compound  space group  system  functional  specific surface energy [J m⁻²]
NiTiTeO6  P4_2nm  (110) surface  r2SCAN+U  1.1